Computed values

[PBEsol] WCrO₆ (space group P4cc), at 2.5 GPa: lattice constant a = 4.932 Å, lattice constant c = 7.896 Å, density = 5.737 g/cm³, mean distance to the nearest neighbour = 1.729 Å
[PBE] matlockite-type BaFCl, +0.5% uniaxial strain along [110]: lattice constant a = 4.449 Å, lattice constant c = 7.321 Å, density = 4.395 g/cm³, mean distance to the nearest neighbour = 2.868 Å, shortest distance from Ba to its first shell of neighbours = 2.680 Å, longest distance from Ba to its first shell of neighbours = 2.680 Å [observed: unstrained BaFCl (tetragonal, P4/nmm): density 4.51 g/cm³ (291 K); unstrained BaFCl (PbFCl type, P4/nmm): a = 4.391 Å]